Simulation summary

Q: What does transition-state theory on rev-vdW-DF2//r2SCAN+rVV10 give for the reaction HfCl4 → HfCl3* + Cl* at a full inhibitor layer of butanal (bound by butanal → C4H7O* + ½ H2; 5.6 per nm²), less one molecule per cell, on TiN(100) (clean surface) (at a gas pressure of 10 Pa, in a 1.78 nm² simulation cell) (remark: not checked against measurements; from a constrained structure, not a true saddle; other bonds change too; the top may be a constrained point on the way into the layer; with estimated vibrations)?
A: The log10(net TOF / s⁻¹) at 150 °C, without competing reactions is -6.1, the log10(net TOF / s⁻¹) at 250 °C, without competing reactions is -5.1 and the log10(net TOF / s⁻¹) at 350 °C, without competing reactions is -4.4.

Task: estimate the r2SCAN+rVV10 result for the reaction MoOF3* + H2 → MoHF3(OH)* on wurtzite CoO(0001) with 5.7 bridging OH per nm² (a model of cobalt's native oxide), carrying the product of MoOF4 → MoOF3* + F* (1.40 nm² surface unit cell) (remark: not checked against measurements; the precursor's own reaction is doubtful).
Answer: E_TS − E_IS, with the adsorbed state as initial state (IS) 1.59 eV, apparent barrier (transition state vs. separated reactants) 1.50 eV and adsorbed-product state energy with respect to the isolated reactants 0.84 eV

Q: What does r2SCAN+rVV10 give for the reaction N-H* + Ru(tmm)(CO)3 → N-Ru(CO)3(tmm·H)* (Ru(tmm)(CO)3 = tricarbonyl(trimethylenemethane)ruthenium) on NH2-functionalized α-cristobalite SiO2(101) (4.9 groups nm⁻²) (1.63 nm² surface unit cell) (remark: this method missed its lab check on barriers; a lower path may exist; the slab has a lower form; the surface is metastable, as it has a lower form)?
A: The E_TS − E_IS, with the adsorbed state as initial state (IS) is 1.11 eV and the apparent barrier (transition state vs. separated reactants) is 0.54 eV.

Task: estimate the transition-state theory on HSE06-D3(BJ)//r2SCAN+rVV10 result for the reaction HfCl4 → HfCl3* + Cl* at a full inhibitor layer of phenylphosphonic acid (bound by PhPO3H2 + OH* → PC6H5O3* + H* + H2O; 3.3 per nm²), less one molecule per cell, on amorphous HfO2 with 6.7 OH per nm² (1.19 nm² cell, gas at 10 Pa) (remark: not checked against measurements; in the adsorbed product the ligand only bridges to the surface; one patch of a glass that a learned potential made; the product can fall back, so it assumes a further step that takes 1 s; with estimated vibrations).
Answer: log10(net TOF / s⁻¹) at 150 °C, without competing reactions -5.3, log10(net TOF / s⁻¹) at 250 °C, without competing reactions -4.2 and log10(net TOF / s⁻¹) at 350 °C, without competing reactions -4.3

Q: What does r2SCAN+rVV10 give for the reaction [C2H3O2]* + Ru(acac)2(CO)2 → [C2H3O2]Ru(acac)2(CO)* + CO (Ru(acac)2(CO)2 = bis(acetylacetonato)dicarbonylruthenium) at a full inhibitor layer of acetic acid (bound by AcOH → C2H3O2* + ½ H2; 7.6 per nm²) on bare Ru(0001) (1.57 nm² cell) (remark: not checked against measurements; a higher saddle may lie on the way; from a constrained structure, not a true saddle)?
A: The apparent barrier (transition state vs. separated reactants) is 2.36 eV and the E_TS − E_IS, with the adsorbed state as initial state (IS) is 2.90 eV.

Task: estimate the r2SCAN+rVV10 result for the reaction Hf(NMe2)4 → C8H23HfN4* + H* (by C-H scission; Hf(NMe2)4 = tetrakis(dimethylamido)hafnium) at a full inhibitor layer of aniline (bound by aniline → C6H6N* + ½ H2; 3.9 per nm²) on bare copper(100) (1.01 nm² surface unit cell) (remark: not checked against measurements).
Answer: apparent barrier (transition state vs. separated reactants) 1.04 eV, E_TS − E_IS, with the adsorbed state as initial state (IS) 1.83 eV and adsorbed-product state energy with respect to the isolated reactants 0.21 eV

Task: estimate the HSE06-D3(BJ)//r2SCAN+rVV10 result for the reaction MoCl5 → MoCl4* + Cl* at a full inhibitor layer of (dimethylamino)trimethylsilane (bound by SiMe3(NMe2) + H* → SiC3H9* + C2H7N; 2.8 per nm²) on hydroxylated (0001) face of hexagonal wurtzite ZnO with OH in bridging positions at 5.6 groups per nm² (1.44 nm² surface unit cell) (remark: not checked against measurements; the polar slab has an unscreened field; the top may be a constrained point on the way into the layer).
Answer: apparent barrier (transition state vs. separated reactants) 0.16 eV and ΔE_TS, inhibited minus uninhibited surface, each at its best site 4.86 eV

Task: estimate the transition-state theory on r2SCAN+rVV10 result for the reaction O-H* + MoCl5 → O-MoCl4* + HCl at a full inhibitor layer of trimethoxy(propyl)silane (bound by Si(nPr)(OMe)3 + H* → SiC5H13O2* + CH4O; 1.6 per nm²), less one molecule per cell, on amorphous Ta2O5 surface with an OH density of 4.7 nm⁻² (at a gas pressure of 10 Pa, in a 1.27 nm² simulation cell) (remark: not checked against measurements; one patch of a glass that a learned potential made; the slab has a lower form; with estimated vibrations).
Answer: log10(net TOF / s⁻¹) at 250 °C, without competing reactions 4.1, log10(net TOF / s⁻¹) at 400 °C, without competing reactions 4.1 and log10(net TOF / s⁻¹) at 550 °C, without competing reactions 4.0

Q: What does transition-state theory on r2SCAN+rVV10 give for AlCl3 adsorbed on a full inhibitor layer of aniline (bound by aniline → C6H6N* + ½ H2; 2.7 per nm²), less one molecule per cell, on bare tungsten(110) (1.48 nm² surface unit cell) (remark: not checked against measurements; with estimated vibrations)?
A: The Arrhenius activation energy for molecular desorption (250 °C) is 3.23 eV, the log10 of the desorption prefactor of the molecularly adsorbed species in s⁻¹ at 250 °C is 16.7, the lg(k_des/s⁻¹), molecular desorption, T = 150 °C is -21.8, the lg(k_des/s⁻¹), molecular desorption, T = 250 °C is -14.4 and the lg(k_des/s⁻¹), molecular desorption, T = 350 °C is -9.4.

Q: What does r2SCAN+rVV10 give for the reaction [C4H11O3P]* + Ru(tmm)(CO)3 → [C4H11O3P]Ru(tmm)(CO)2* + CO (Ru(tmm)(CO)3 = tricarbonyl(trimethylenemethane)ruthenium) at a full inhibitor layer of butylphosphonic acid (bound by BuPO3H2 + OH* → PC4H10O3* + H2O; 3.8 per nm²) on OH-terminated disordered RuO2 layer on Ru(0001) at 3.8 OH/nm², modelling native ruthenium oxide (1.57 nm² surface unit cell) (remark: not checked against measurements; one patch of a glass that a learned potential made)?
A: The apparent barrier (transition state vs. separated reactants) is 0.99 eV, the E_TS − E_IS, with the adsorbed state as initial state (IS) is 1.71 eV, the adsorbed-product state energy with respect to the isolated reactants is 0.38 eV and the energy of the separated products relative to the separated reactants is 0.77 eV.

Task: estimate the RPBE//r2SCAN+rVV10 result for the reaction Ru(tmm)(CO)3 → Ru(tmm)(CO)2* + CO* (Ru(tmm)(CO)3 = tricarbonyl(trimethylenemethane)ruthenium) on NiAl(110) (clean surface) (0.92 nm² surface unit cell) (remark: r2SCAN+rVV10 missed its lab check on barriers; a higher saddle may lie on the way; a lower path may exist; the adsorbed molecule has a nearly broken bond).
Answer: E_TS − E_IS, with the adsorbed state as initial state (IS) 0.53 eV

Q: What does transition-state theory on rev-vdW-DF2//r2SCAN+rVV10 give for MoOCl4 adsorbed on Si0.5Ge0.5(100) whose mixed Si-Ge dimers bear OH on Si and H on Ge, on alternating sides of the row (1.22 nm² surface unit cell) (remark: not checked against measurements; an electron probably moves on adsorption; one random arrangement of the alloy)?
A: The Arrhenius activation energy for molecular desorption (250 °C) is 1.46 eV, the lg(k_des/s⁻¹), molecular desorption, T = 150 °C is -0.9, the lg(k_des/s⁻¹), molecular desorption, T = 250 °C is 2.5, the lg(k_des/s⁻¹), molecular desorption, T = 350 °C is 4.7 and the lg(k_des/s⁻¹), molecular desorption, T = 450 °C is 6.3.